DFT results

compound  symmetry  system  theory  electron work function [eV]  measured
Co21Ge2B6  Fm-3m  (111) surface, ending in 7 Co over Co  r2SCAN  4.84  -
NaCl-type YS (111) surface  -  top layer Y, then S  r2SCAN  3.85  -
EuNi5As3 (001) surface  Cmcm, #63  top layer EuAs, then Ni  r2SCAN  3.08  -
Sr2RhO4 (101) surface  I4/mmm, #139  top layer O, then Sr  r2SCAN  4.27  -
GdZnTl (10-11) surface  P6_3/mmc, #194  top layer a half layer of Zn, then Gd  r2SCAN  3.31  -
LaCoZn2 (001) surface  Cmcm, #63  top layer Zn, then LaCo  r2SCAN  3.87  -
Ba2InGa4Al3  P-4m2  (001) surface, ending in half a plane of Ba over Al  r2SCAN  2.39  -
Zr8N5 (100) surface  P-4m2, #115  top layer Zr4N2, then Zr4N3  r2SCAN  3.20  -
LaRuSi2  P21/m  (10-1) surface, ending in La over Ru  r2SCAN  2.67  -
WCoP (100) surface  Pnma, #62  top layer W, then Co  r2SCAN  4.22  -
Lu3SnC  Pm-3m  (111) surface, ending in C over Lu3Sn  r2SCAN  4.48  -
cubic perovskite SrCrO3  Pm-3m  (211) surface, ending in half a plane of O over SrCrO  r2SCAN  4.67  -
Ba5Ga2Al3Sn (10-11) surface  P-6m2, #187  top layer Ga, then Ba  r2SCAN  2.39  -
TiSi (001) surface  Cmcm, #63  top layer TiSi, then TiSi  r2SCAN  4.00  -
SrPdSi3 (001) surface  I4mm, #107  top layer a half layer of Sr, then Pd  r2SCAN  1.95  -
MnAu (100) surface  P4/mmm, #123  top layer Mn, then Au  r2SCAN  3.53  -
CuAuAl4 (101) surface  P4/mmm, #123  top layer Al, then Al and CuAu  r2SCAN  4.46  -
Ga2V3O8 (021) surface  Cmce, #64  top layer 2 Ga, then 6 O  r2SCAN  5.24  -
orthorhombic MoGe2 (100) surface  -  top layer Ge, then Ge and 2 Mo  r2SCAN  4.85  -
Mn (110) surface  P4_132, #213  top layer a half layer of Mn, then Mn  r2SCAN  3.85  Mn (I-43m): work function = 3.83 eV (average of many determinations)
Ta3Zn2N (111) surface  P4_132, #213  top layer Ta3N3, then 3 Ta  r2SCAN  3.99  -
Ca2Cu3Si (001) surface  Cm, #8  top layer Ca, then Cu and Cu  r2SCAN  2.79  -
RhBi3 (101) surface  Pnma, #62  top layer Bi, then Bi, Bi and Bi  r²SCAN+rVV10  3.88  -
V3SiC (010) surface  Cmcm, #63  top layer a half layer of Si, then 2 V  r2SCAN  4.78  -
LaCoSi3 (101) surface  I4mm, #107  top layer Si, then Si and Co  r2SCAN  4.79  -
Y4Ge3 (100) surface  I-43d, #220  top layer a half layer of Y, then 2 Ge  r2SCAN  3.70  -
RhSnS (001) surface  P2_1/c, #14  top layer Sn, then RhS  r2SCAN  4.78  -
Zr4Co2In5 (100) surface  P2/m, #10  top layer In, then In and In  r2SCAN  4.01  -
Ca7In3O2  Cmmm  (110) surface, ending in CaO over Ca and In  r2SCAN  2.56  -
BaMg2PtAg  I4mm  (001) surface, ending in Ag over 2 Mg  r2SCAN  3.68  -
HfZr3Ru4  R-3m  (0001) surface, ending in half a plane of Ru over Zr, Ru and Hf  r2SCAN  3.58  -
Zr2GaC  R-3m  (10-11) surface, ending in Zr over C  r2SCAN  2.97  -